Crystal; Space group; Case; Functional; Remark; ΔHf [eV per atom]
Li4Fe4S4Te3Se; #156; -; GGA-PBE; -; -0.33
ZrTi3Te4P2; -; 2D slab; DFT-LDA; doubtful: it includes the strain energy of another functional's geometry; -0.97